DFT results

adsorbed H atom on C6H6-precovered Mo(321), C6H6 precoverage 1.2 × 10¹⁴ cm⁻², supercell area of 1.67 nm² / optB88-vdW//rev-vdW-DF2 (remark: the same calculation in rev-vdW-DF2 missed its lab check on clean surfaces; the clean surface's cell may differ in width) / change in adsorption energy relative to the clean surface (positive = weaker binding): -0.05 eV